{"formula": "rhombohedral Ra₂PdZrO₆", "sg": "R3m", "xc": "HSE06", "calculated smallest direct band-gap energy Eg,dir [eV]": 3.59}